Computed values

1. H_i in the interface region of Al2O3 on As-terminated GaAs(001), 3.5 Å into the amorphous Al2O3 from interface 2, the lower As-terminated (001) face of GaAs against Al2O3, bonded to 1 O at charge +1, bonded to 1 Al at charge -1: HSE06 (remark: one site in one model; its depth differs with its charge; this method missed its lab check; includes rebonding) mass-weighted structural difference between the equilibrium geometries in charge states +1 and -1 9.6 amu^½ Å
2. 4H-silicon carbide [No. 186], silicon–oxygen defect pair (Si(C)–O(i)), h configuration on the C sublattice, M(q = +2) = 0 μ_B, M(q = +1) = 1 μ_B, with the q = +1 state metastable: r2SCAN (remark: one charge is never the lowest (negative U)) generalised configuration coordinate offset ΔQ between the +2 and +1 charge states 4.22 amu^½ Å, largest single-atom relaxation between charge states +2 and +1 0.56 angstrom
3. magnesium oxide, palladium dopant on a magnesium site (PdMg), net magnetization 2 μB (q = 0), 1 μB (q = -1): DD-r2SCAN generalised configuration coordinate offset ΔQ between the 0 and -1 charge states 1.53 amu^½ Å, largest single-atom relaxation between charge states 0 and -1 0.18 angstrom
4. interstitial O near the interface of Al2O3 on cation-terminated In0.5Ga0.5As(001), 3.0 Å into the In0.5Ga0.5As from interface 2, the lower cation-terminated (001) face of In0.5Ga0.5As against Al2O3, bonded to 1 As + 1 Ga at charge 0, bonded to 2 Al + 1 Ga at charge -2: HSE06 (remark: one site in one model; one charge is only metastable; its depth differs with its charge; this method missed its lab check; includes rebonding) mass-weighted structural difference between the equilibrium geometries in charge states 0 and -2 20.6 amu^½ Å
5. monoclinic HfO2 [P21/c], Lu on Hf's site next to a vacancy of O, on the O site with 3 Hf neighbours at a mean 2.08 Å, net spin 0 μB at charge +1 and 1 μB at charge 0, in a metastable form at charge 0: HSE06 generalised configuration coordinate offset ΔQ between the +1 and 0 charge states 3.68 amu^½ Å, largest single-atom relaxation between charge states +1 and 0 0.27 angstrom
6. aluminum nitride, manganese dopant on an aluminum site (MnAl), net magnetization 2 μB (q = +2), 3 μB (q = +1): HSE06 generalised configuration coordinate offset ΔQ between the +2 and +1 charge states 1.10 amu^½ Å, largest single-atom relaxation between charge states +2 and +1 0.14 angstrom
7. alpha-Al2O3 [R-3c], Te on O's site, net spin 0 μB at charge +6 and 1 μB at charge +5: HISS (remark: it has rearranged away from the named sites; the same atoms are lower as another defect; an unsure charge correction) generalised configuration coordinate offset ΔQ between the +6 and +5 charge states 4.78 amu^½ Å, largest single-atom relaxation between charge states +6 and +5 0.35 angstrom
8. β-silicon nitride, boron–silicon defect pair (BSi–SiN), at the N site with 3 Si neighbors (average distance 1.73 Å), spin moment 1 μB in the -1 charge state and 0 μB in the -2 charge state, with the -2 charge state in a metastable structure: HSE06 (remark: one charge is never the lowest (negative U); the same atoms are lower as another defect) generalised configuration coordinate offset ΔQ between the -1 and -2 charge states 1.01 amu^½ Å, largest single-atom relaxation between charge states -1 and -2 0.14 angstrom
9. V_As near the interface of coherently strained In0.5Al0.5As on In0.5Ga0.5As(001), 6.6 angstroms inside the In0.5Ga0.5As from interface 1, at a site with 2 Ga and 2 In bonds: HSE06 (remark: one site in one model; one charge is only metastable; this method missed its lab check; includes rebonding) mass-weighted structural difference between the equilibrium geometries in charge states +3 and +1 18.0 amu^½ Å
10. rutile GeO2 [P42/mnm], Ir on Ge's site, net spin 2 μB at charge +1 and 1 μB at charge 0: HISS generalised configuration coordinate offset ΔQ between the +1 and 0 charge states 0.88 amu^½ Å, largest single-atom relaxation between charge states +1 and 0 0.04 angstrom
11. gallium nitride, aluminum–iron defect pair (AlGa–FeGa), net magnetization 5 μB (q = 0), 4 μB (q = -1): HSE06 generalised configuration coordinate offset ΔQ between the 0 and -1 charge states 0.90 amu^½ Å, largest single-atom relaxation between charge states 0 and -1 0.09 angstrom
12. 2H-WSe2 [P63/mmc], interstitial H, net spin 0 μB at charge +1 and 1 μB at charge 0: r2SCAN generalised configuration coordinate offset ΔQ between the +1 and 0 charge states 2.33 amu^½ Å, largest single-atom relaxation between charge states +1 and 0 0.12 angstrom
13. anatase TiO2 [I41/amd], N on O's site, net spin 1 μB at charge +6 and 0 μB at charge +5, in a metastable form at charge +6: HSE06 (remark: it has rearranged away from the named sites; one charge is never the lowest (negative U); an unsure charge correction) generalised configuration coordinate offset ΔQ between the +6 and +5 charge states 2.25 amu^½ Å, largest single-atom relaxation between charge states +6 and +5 0.18 angstrom
14. ZrSiO4 [I41/amd], Al on Si's site, net spin 2 μB at charge +1 and 1 μB at charge 0: HISS (remark: the same atoms are lower as another defect) generalised configuration coordinate offset ΔQ between the +1 and 0 charge states 2.56 amu^½ Å, largest single-atom relaxation between charge states +1 and 0 0.20 angstrom
15. monoclinic gallium oxide, cobalt dopant on a gallium site (CoGa), at the Ga site with 6 O neighbors (average distance 2.00 Å), spin moment 1 μB in the +1 charge state and 0 μB in the 0 charge state: DD-r2SCAN (remark: the spin is unsure; a lower electronic state was found) generalised configuration coordinate offset ΔQ between the +1 and 0 charge states 1.11 amu^½ Å, largest single-atom relaxation between charge states +1 and 0 0.06 angstrom
16. V_As near the interface of coherently strained Al0.25Ga0.75As on GaAs(001), 5.0 angstroms inside the Al0.25Ga0.75As from interface 1, at a site with 1 Al and 3 Ga bonds: HSE06 (remark: one site in one model; the defect moves or rebonds away from this site; includes a wider rearrangement of the stack; not converged with the cell's size; this method missed its lab check; includes rebonding) mass-weighted structural difference between the equilibrium geometries in charge states -1 and -3 39.4 amu^½ Å
17. α-quartz SiO2 [P3221], B on Si's site next to P on Si's site, net spin 1 μB at charge -1 and 0 μB at charge -2, in a metastable form at charge -1: r2SCAN (remark: one charge is never the lowest (negative U); the pair isn't bound at some charges) generalised configuration coordinate offset ΔQ between the -1 and -2 charge states 7.61 amu^½ Å, largest single-atom relaxation between charge states -1 and -2 1.28 angstrom
18. c-indium oxide, molybdenum–vacancy defect pair (MoIn–VIn), first In site 6-coordinate by O, mean 2.19 Å, second In site 6-coordinate by O, mean 2.19 Å, spin-only moments 1 μB (charge +3) and 0 μB (charge +2): HISS (remark: one charge is never the lowest (negative U)) generalised configuration coordinate offset ΔQ between the +3 and +2 charge states 3.47 amu^½ Å, largest single-atom relaxation between charge states +3 and +2 0.14 angstrom
19. interstitial H near the SiO2/4H-SiC interfaces on both polar faces (model 3), 4.7 Å into the 4H-SiC from interface 2, the C face, (000-1), of 4H-SiC against SiO2, bonded to 1 C at charge +1, bonded to 3 Si at charge -1: HSE06 (remark: one site in one model; this method missed its lab check; includes rebonding) mass-weighted structural difference between the equilibrium geometries in charge states +1 and -1 2.4 amu^½ Å
20. C [Fd-3m], Ti on C's site, net spin 1 μB at charge +1 and 0 μB at charge 0: HISS generalised configuration coordinate offset ΔQ between the +1 and 0 charge states 0.66 amu^½ Å, largest single-atom relaxation between charge states +1 and 0 0.12 angstrom
21. HfZrO4 [Pc], Ag on Hf's site, net spin 1 μB at charge 0 and 0 μB at charge -1: DD-r2SCAN generalised configuration coordinate offset ΔQ between the 0 and -1 charge states 2.34 amu^½ Å, largest single-atom relaxation between charge states 0 and -1 0.23 angstrom
22. baddeleyite (zirconia), carbon dopant on an oxygen site (CO), at the O site with 3 Zr neighbors (average distance 2.09 Å), spin moment 2 μB in the +2 charge state and 1 μB in the +1 charge state, with the +1 charge state in a metastable structure: HSE06 (remark: one charge is never the lowest (negative U); the spin is unsure) generalised configuration coordinate offset ΔQ between the +2 and +1 charge states 2.07 amu^½ Å, largest single-atom relaxation between charge states +2 and +1 0.12 angstrom
23. zinc oxide, fluorine–hydrogen defect pair (F(O)–H(i)), net magnetization 1 μB (q = +1), 0 μB (q = 0): HSE06 (remark: one charge is never the lowest (negative U); the pair isn't bound at some charges) generalised configuration coordinate offset ΔQ between the +1 and 0 charge states 4.06 amu^½ Å, largest single-atom relaxation between charge states +1 and 0 0.69 angstrom
24. diamond cubic Si [Fd-3m], Au on Si's site next to interstitial O, net spin 0 μB at charge +1 and 1 μB at charge 0: DD-r2SCAN generalised configuration coordinate offset ΔQ between the +1 and 0 charge states 1.37 amu^½ Å, largest single-atom relaxation between charge states +1 and 0 0.08 angstrom